the ionization of [La(C3H3O4)(H2O)8]²⁺ in water to H⁺ and the conjugate base [La(C3H2O4)(H2O)8]⁺ (ligand, in any protonation state: malonate) was studied in LC-ωPBE-D3(BJ)/SMD//B3LYP-D4 with no outer waters and a literature proton hydration energy (remark: the same calculation in ωB97M-V/SMD missed its lab check; the method's mean absolute error on like measurements is 4.1 log units), where its acid dissociation constant (pKa) at 25 °C equals 4.6.

H⁺ release from [Y(HSO4)(H2O)8]²⁺ yielding [Y(SO4)(H2O)7]⁺ + H2O in water (ligand, in any protonation state: sulfate) was studied in ωB97M-V/C-PCM//B3LYP-D4 with no outer waters and a literature proton hydration energy (remark: the same calculation in ωB97M-V/SMD missed its lab check), where its acid dissociation constant (pKa) at 25 °C equals -8.7.

H2O uptake by the [Ni(C10H13N2O8)]⁻ anion in aqueous solution yielding the [Ni(C10H12N2O8)(H2O)]²⁻ dianion and H⁺ (ligand, in any protonation state: ethylenediaminetetraacetate) was studied in r2SCAN-D4/SMD//B3LYP-D4 with no outer waters and a literature proton hydration energy (remark: the same calculation in ωB97M-V/SMD missed its lab check; the method's mean absolute error on like measurements is 4.0 log units; a species may have a lower form), where its acid dissociation constant (pKa) at 25 °C equals 4.2.

the acid ionization [B(C6H5O2)(OH)2](aq) ⇌ H⁺(aq) + [B(C6H4O2)(OH)2]⁻(aq) (ligand, in any protonation state: catecholate) was studied in PBE0-D3(BJ)/SMD//B3LYP-D4 with no outer waters and a literature proton hydration energy (remark: the same calculation in ωB97M-V/SMD missed its lab check; the method's mean absolute error on like measurements is 4.1 log units), where its acid dissociation constant (pKa) at 25 °C equals 3.3.

Within ωB97M-V/C-PCM//B3LYP-D4 with no outer waters and a literature proton hydration energy, the conversion of [Sr(C6H6O7)(H2O)6] to [Sr(C6H5O7)(H2O)5]⁻ in water by H⁺ dissociation coupled with H2O elimination (ligand, in any protonation state: citrate) (remark: the same calculation in ωB97M-V/SMD missed its lab check) is found to have an acid dissociation constant (pKa) at 25 °C of 8.1.

the acid ionization [Fe(C10H13N2O8)(H2O)](aq) ⇌ H⁺(aq) + [Fe(C10H12N2O8)(H2O)]⁻(aq) (ligand, in any protonation state: ethylenediaminetetraacetate) was studied in r2SCAN-D4/SMD//B3LYP-D4 with 12 explicit outer waters (remark: the same calculation in ωB97M-V/SMD missed its lab check; the method's mean absolute error on like measurements is 2.6 log units), where its acid dissociation constant (pKa) at 25 °C equals -0.1.

the equilibrium [Sc(C3H2O4)(H2O)4]⁺ + H2O ⇌ [Sc(C3H2O4)(OH)(H2O)4] + H⁺ in aqueous solution (ligand, in any protonation state: malonate) was studied in ωB97M-V/SMD//B3LYP-D4 with no outer waters and a literature proton hydration energy (remark: this method missed its lab check; the method's mean absolute error on like measurements is 4.1 log units), where its acid dissociation constant (pKa) at 25 °C equals 4.2 and its standard free energy of reaction (ΔG°_r, 25 °C) equals 23.8 kJ mol⁻¹.

Within PBE0-D3(BJ)/SMD//B3LYP-D4 with 12 explicit outer waters, the aqueous equilibrium [As(C2O4)(OH)4]⁻ ⇌ [AsO2(C2O4)(OH)]²⁻ + H2O + H⁺ (ligand, in any protonation state: oxalate) (remark: the same calculation in ωB97M-V/SMD missed its lab check; the method's mean absolute error on like measurements is 2.2 log units) is found to have an acid dissociation constant (pKa) at 25 °C of 3.6.